{"formula": "Ce-doped monoclinic ZrO2 (P21/c, 12.5% of cation sites) with the dopants successively filling adjacent cation planes perpendicular to the a axis of the polar phase", "case": "fully relaxed Zr28Ce4O64 supercell", "xc": "r2SCAN+rVV10", "mean Born effective charge of Ce [e]": 5.53, "mean Born effective charge of Zr [e]": 5.36, "mean Born effective charge of O [e]": -2.69}